Calculated properties

| crystal | symmetry | case | method | remark | result | lab value |
|---|---|---|---|---|---|---|
| IrCo<sub>2</sub>Ni | No. 166 | - | PET-OMat-S (machine-learned potential) | not the ground state | bulk modulus 203 GPa | - |
| Al<sub>2</sub>TeSe | No. 160 | - | PBE+D3(BJ) | - | hole mass (harmonic mean over directions) 0.341 m_e | - |
| B2 WMo | - | - | RPBE | - | formation energy -0.01 eV per atom | - |
| Na<sub>2</sub>In<sub>2</sub>GeS<sub>6</sub> | No. 9 | +2.25% uniaxial strain along [100] | PET-OMAD-S (machine-learned potential) | - | energy relative to the unstrained cell 0.557 meV/atom; uniaxial stress, positive in tension 0.361 GPa | - |
| CoRu3Si4 | Pm | - | PET-OMat-S (machine-learned potential) | - | volume 13.2 Å³ per atom | - |
| HfSe2 | P63/mmc | - | PBE+D3(BJ) | - | shear modulus (Hill average) 18.95 GPa; Young's modulus (Hill average) 49.25 GPa; energy relative to the octahedral (1T) structure 176.3 meV/atom | - |
| CuCl2 | - | sheet, +1% biaxial strain in its plane | PBE | doubtful | calculated band gap 0.25 eV | - |
| GaAl<sub>2</sub>Sb<sub>3</sub> | No. 156 | +0.8% biaxial strain in the (10-10) plane | HSE03 | - | calculated band gap 1.03 eV | - |
| PtSe2 | - | sheet | PW91 | - | ionization potential 5.77 eV | - |
| diamond cubic elemental tin | - | - | LDA (VWN) | - | density of states within about 0.2 eV of the Fermi level 0.081 states/eV per atom | - |
| In4NPSb2 | R3m | at 1 GPa | r2SCAN | - | density of states within about 0.2 eV of the Fermi level 0.143 states/eV per atom | - |
| willemite-II Si3N4 | I-43d | - | vdW-DF | - | formation energy -1.06 eV per atom | Si3N4 (β, P63): formation enthalpy = -852 kJ/mol |
| Pb<sub>2</sub>ZrTiO<sub>6</sub> (lead zirconate titanate 50/50) | No. 123 | - | PBE+U | doubtful | hole mass (harmonic mean over directions) 1.661 m_e | - |
| Fe | Im-3m | started as Fmmm | PBEsol | - | net magnetic moment 2.10 μB per atom | saturation moment per atom = 2.22 μB (ground state) |
| LiInO2 | P63/mmc | - | LDA | - | lowest optical phonon at the zone centre (negative if imaginary) -129.1 cm⁻¹; mean electronic relative permittivity 3.687 | - |
| IrCo<sub>3</sub> | No. 187 | - | PBEsol | - | lattice constant a 2.581 Å; lattice constant c 8.043 Å; density 13.20 g/cm³; mean distance to the nearest neighbour 2.465 Å; shortest distance from Co to its first shell of neighbours 2.427 Å; longest distance from Co to its first shell of neighbours 2.581 Å | - |